DFT results

[r2SCAN meta-GGA] AuCu3Ge4La2 (space group P-4m2): 5d-projected electron count per La site in the occupied bands = 2.3, lanthanum 5d band centre (filled states only, Fermi level at zero) = -2.73 eV, 4f-projected electron count per La site in the occupied bands = 0.2, lanthanum 4f band centre (filled states only, Fermi level at zero) = -1.89 eV, 3d-projected electron count per Cu site in the occupied bands = 9.7, copper 3d band centre (filled states only, Fermi level at zero) = -3.43 eV
[r2SCAN meta-GGA] Ca3AuZn (space group C2/m): 5d-projected electron count per Au site in the occupied bands = 9.9, gold 5d band centre (filled states only, Fermi level at zero) = -4.84 eV, 3d-projected electron count per Zn site in the occupied bands = 10, zinc 3d band centre (filled states only, Fermi level at zero) = -7.46 eV
[r2SCAN+rVV10] Br6GeSn2 (space group P-3m1): 4p-projected electron count per Br site in the occupied bands = 5.3, VBM-referenced center of mass of the occupied Br 4p partial DOS = -2.45 eV
[r2SCAN meta-GGA] La2PtSi2 (space group C2/m): 3p-projected electron count per Si site in the occupied bands = 2.8, silicon 3p band centre (filled states only, Fermi level at zero) = -2.72 eV
[r2SCAN meta-GGA] B3MoV (space group Cmcm): 3d-projected electron count per V site in the occupied bands = 3.9, vanadium 3d band centre (filled states only, Fermi level at zero) = -3.23 eV, 4d-projected electron count per Mo site in the occupied bands = 5.2, molybdenum 4d band centre (filled states only, Fermi level at zero) = -3.93 eV, 2p-projected electron count per B site in the occupied bands = 2.5, boron 2p band centre (filled states only, Fermi level at zero) = -6.01 eV
[r2SCAN+rVV10] BrCrTe (space group P3m1): 4p-projected electron count per Br site in the occupied bands = 5.4, VBM-referenced center of mass of the occupied Br 4p partial DOS = -4.02 eV
[r2SCAN meta-GGA] Hf5Ni2Pt (space group Ibam): 5d-projected electron count per Hf site in the occupied bands = 3.1, hafnium 5d band centre (filled states only, Fermi level at zero) = -2.19 eV, 3d-projected electron count per Ni site in the occupied bands = 8.8, nickel 3d band centre (filled states only, Fermi level at zero) = -2.51 eV, 5d-projected electron count per Pt site in the occupied bands = 8.7, platinum 5d band centre (filled states only, Fermi level at zero) = -4.49 eV
[r2SCAN+rVV10] C16H20CuN4O6 (space group P-1): 2p-projected electron count per N site in the occupied bands = 3.3, VBM-referenced center of mass of the occupied N 2p partial DOS = -5.71 eV, 1s-projected electron count per H site in the occupied bands = 0.6, VBM-referenced center of mass of the occupied H 1s partial DOS = -6.41 eV, 3d-projected electron count per Cu site in the occupied bands = 9.3, VBM-referenced center of mass of the occupied Cu 3d partial DOS = -2.28 eV
[r2SCAN+rVV10] C14H10N2O4W (space group C2/c): 2p-projected electron count per N site in the occupied bands = 3.2, VBM-referenced center of mass of the occupied N 2p partial DOS = -5.21 eV, 1s-projected electron count per H site in the occupied bands = 0.6, VBM-referenced center of mass of the occupied H 1s partial DOS = -6.73 eV, 5d-projected electron count per W site in the occupied bands = 5.0, VBM-referenced center of mass of the occupied W 5d partial DOS = -2.26 eV
[r2SCAN meta-GGA] GaSn (space group Pmmn): 4s-projected electron count per Ga site in the occupied bands = 1.3, gallium 4s band centre (filled states only, Fermi level at zero) = -5.50 eV, 4p-projected electron count per Ga site in the occupied bands = 1.9, gallium 4p band centre (filled states only, Fermi level at zero) = -4.33 eV, 5s-projected electron count per Sn site in the occupied bands = 1.6, tin 5s band centre (filled states only, Fermi level at zero) = -6.25 eV
[r2SCAN meta-GGA] Ba3In2Pt7 (space group R-3m): 5p-projected electron count per In site in the occupied bands = 2.3, indium 5p band centre (filled states only, Fermi level at zero) = -3.95 eV
[r2SCAN+U+rVV10] FeTe3O7Cl (space group P21/c): 3p-projected electron count per Cl site in the occupied bands = 5.6, VBM-referenced center of mass of the occupied Cl 3p partial DOS = -1.13 eV, 2p-projected electron count per O site in the occupied bands = 5.0, VBM-referenced center of mass of the occupied O 2p partial DOS = -2.94 eV
[r2SCAN meta-GGA] AuMo2Ta3 (space group P4/mmm): 5d-projected electron count per Ta site in the occupied bands = 3.9, tantalum 5d band centre (filled states only, Fermi level at zero) = -2.39 eV, 4d-projected electron count per Mo site in the occupied bands = 5.4, molybdenum 4d band centre (filled states only, Fermi level at zero) = -2.24 eV, 5d-projected electron count per Au site in the occupied bands = 9.5, gold 5d band centre (filled states only, Fermi level at zero) = -5.66 eV
[r2SCAN meta-GGA] TiP-type HfP (space group P63/mmc): 5d-projected electron count per Hf site in the occupied bands = 3.1, 3p-projected electron count per P site in the occupied bands = 3.8, phosphorus 3p band centre (filled states only, Fermi level at zero) = -4.27 eV
[r2SCAN meta-GGA] Au2RhZn5 (space group I4/mmm): 4d-projected electron count per Rh site in the occupied bands = 8.9, rhodium 4d band centre (filled states only, Fermi level at zero) = -2.54 eV, 5d-projected electron count per Au site in the occupied bands = 9.8, gold 5d band centre (filled states only, Fermi level at zero) = -5.22 eV, 3d-projected electron count per Zn site in the occupied bands = 10, zinc 3d band centre (filled states only, Fermi level at zero) = -7.82 eV
[r2SCAN meta-GGA] Ta4TiW5 (space group P4/mmm): 3d-projected electron count per Ti site in the occupied bands = 2.9, titanium 3d band centre (filled states only, Fermi level at zero) = -1.32 eV, 5d-projected electron count per Ta site in the occupied bands = 4.0, tantalum 5d band centre (filled states only, Fermi level at zero) = -2.15 eV, 5d-projected electron count per W site in the occupied bands = 5.0, tungsten 5d band centre (filled states only, Fermi level at zero) = -1.96 eV
[r2SCAN+rVV10] CaIn2Te4Y (space group P2/m): 4d-projected electron count per Y site in the occupied bands = 1.9, 5s-projected electron count per In site in the occupied bands = 1.7, indium 5s band centre (filled states only, Fermi level at zero) = -3.68 eV, 5p-projected electron count per In site in the occupied bands = 1.3, 5s-projected electron count per Te site in the occupied bands = 1.7, tellurium 5s band centre (filled states only, Fermi level at zero) = -11.06 eV
[r2SCAN meta-GGA] ZrNiIn (space group P-62m): 5p-projected electron count per In site in the occupied bands = 2.5, indium 5p band centre (filled states only, Fermi level at zero) = -2.94 eV
[r2SCAN+rVV10] CaCs3Np3S8 (space group R-3m): 5p-projected electron count per Cs site in the occupied bands = 6.0, cesium 5p band centre (filled states only, Fermi level at zero) = -9.30 eV, 6d-projected electron count per Np site in the occupied bands = 2.2, 5f-projected electron count per Np site in the occupied bands = 4.0, neptunium 5f band centre (filled states only, Fermi level at zero) = -1.22 eV, 3p-projected electron count per S site in the occupied bands = 4.8
[r2SCAN+rVV10] Cs2PoS2 (space group Cmc21): 5p-projected electron count per Cs site in the occupied bands = 6.0, VBM-referenced center of mass of the occupied Cs 5p partial DOS = -8.34 eV, 6p-projected electron count per Po site in the occupied bands = 3.7, 3p-projected electron count per S site in the occupied bands = 4.9, VBM-referenced center of mass of the occupied S 3p partial DOS = -1.79 eV
[r2SCAN+rVV10] C10H8Ag3ClN2O4S2 (space group C2/c): 2p-projected electron count per N site in the occupied bands = 3.4, VBM-referenced center of mass of the occupied N 2p partial DOS = -5.15 eV, 1s-projected electron count per H site in the occupied bands = 0.6, VBM-referenced center of mass of the occupied H 1s partial DOS = -6.68 eV, 3p-projected electron count per S site in the occupied bands = 4.4, VBM-referenced center of mass of the occupied S 3p partial DOS = -3.66 eV
[r2SCAN+rVV10] CsInScTe3 (space group P21/m): 5p-projected electron count per In site in the occupied bands = 1.8, 5s-projected electron count per Te site in the occupied bands = 1.8, tellurium 5s band centre (filled states only, Fermi level at zero) = -10.60 eV, 5p-projected electron count per Te site in the occupied bands = 4.6, tellurium 5p band centre (filled states only, Fermi level at zero) = -2.01 eV
[r2SCAN meta-GGA] Al2CaLa2Ni4 (space group C2/m): 5d-projected electron count per La site in the occupied bands = 2.4, lanthanum 5d band centre (filled states only, Fermi level at zero) = -2.03 eV, 4f-projected electron count per La site in the occupied bands = 0.2, lanthanum 4f band centre (filled states only, Fermi level at zero) = -1.53 eV, 3d-projected electron count per Ni site in the occupied bands = 8.9, nickel 3d band centre (filled states only, Fermi level at zero) = -1.83 eV
[r2SCAN+U] Ag4F8Fe (space group C2/m): 4d-projected electron count per Ag site in the occupied bands = 9.8, silver 4d band centre (filled states only, Fermi level at zero) = -1.73 eV, 3d-projected electron count per Fe site in the occupied bands = 5.5, iron 3d band centre (filled states only, Fermi level at zero) = -7.02 eV, 2p-projected electron count per F site in the occupied bands = 5.7, fluorine 2p band centre (filled states only, Fermi level at zero) = -4.17 eV
[r2SCAN+rVV10] C6H4F8N2P4 (space group P-1): 2p-projected electron count per N site in the occupied bands = 4.0, VBM-referenced center of mass of the occupied N 2p partial DOS = -5.06 eV, 2p-projected electron count per F site in the occupied bands = 5.5, VBM-referenced center of mass of the occupied F 2p partial DOS = -5.62 eV
[r2SCAN meta-GGA] Na2Al(CO3)(PO4) (space group P21/m): 3p-projected electron count per Al site in the occupied bands = 0.7, VBM-referenced center of mass of the occupied Al 3p partial DOS = -5.37 eV, 2p-projected electron count per C site in the occupied bands = 1.4, VBM-referenced center of mass of the occupied C 2p partial DOS = -5.45 eV, 3p-projected electron count per P site in the occupied bands = 1.1, VBM-referenced center of mass of the occupied P 3p partial DOS = -5.40 eV
[r2SCAN meta-GGA] AgClCs2F8 (space group Immm): 2p-projected electron count per F site in the occupied bands = 5.5, VBM-referenced center of mass of the occupied F 2p partial DOS = -2.35 eV
[r2SCAN meta-GGA] CrFe2Pt (space group I4/mmm): 3d-projected electron count per Cr site in the occupied bands = 5.0, chromium 3d band centre (filled states only, Fermi level at zero) = -2.51 eV, 3d-projected electron count per Fe site in the occupied bands = 6.6, iron 3d band centre (filled states only, Fermi level at zero) = -3.06 eV, 5d-projected electron count per Pt site in the occupied bands = 9.0, platinum 5d band centre (filled states only, Fermi level at zero) = -4.17 eV
[r2SCAN meta-GGA] Au12CuZn7 (space group R-3): 3d-projected electron count per Cu site in the occupied bands = 9.8, copper 3d band centre (filled states only, Fermi level at zero) = -2.49 eV, 5d-projected electron count per Au site in the occupied bands = 9.8, gold 5d band centre (filled states only, Fermi level at zero) = -4.88 eV, 3d-projected electron count per Zn site in the occupied bands = 10, zinc 3d band centre (filled states only, Fermi level at zero) = -7.74 eV
[r2SCAN meta-GGA] Ce2Rh3Si5 (space group Ibam): 5d-projected electron count per Ce site in the occupied bands = 2.5, cerium 5d band centre (filled states only, Fermi level at zero) = -2.93 eV, 4f-projected electron count per Ce site in the occupied bands = 1.1, cerium 4f band centre (filled states only, Fermi level at zero) = -0.55 eV, 4d-projected electron count per Rh site in the occupied bands = 8.3, rhodium 4d band centre (filled states only, Fermi level at zero) = -3.29 eV
[r2SCAN+rVV10] SeTe (space group Fddd): 5s-projected electron count per Te site in the occupied bands = 1.9, VBM-referenced center of mass of the occupied Te 5s partial DOS = -11.23 eV, 5p-projected electron count per Te site in the occupied bands = 3.9, VBM-referenced center of mass of the occupied Te 5p partial DOS = -2.87 eV, 4p-projected electron count per Se site in the occupied bands = 4.3, VBM-referenced center of mass of the occupied Se 4p partial DOS = -3.18 eV
[r2SCAN meta-GGA] BaSr2Np3N8 (space group R3m): 5p-projected electron count per Ba site in the occupied bands = 5.9, VBM-referenced center of mass of the occupied Ba 5p partial DOS = -11.99 eV, 6d-projected electron count per Np site in the occupied bands = 1.9, VBM-referenced center of mass of the occupied Np 6d partial DOS = -2.76 eV, 5f-projected electron count per Np site in the occupied bands = 3.8, VBM-referenced center of mass of the occupied Np 5f partial DOS = -1.17 eV